First-principles data

Calculations on orthorhombic Mg₂H₂GeO₅ (space group Imm2, #44) with MACE-MPA-0 (machine-learned potential) yield a K_0 of 59 GPa.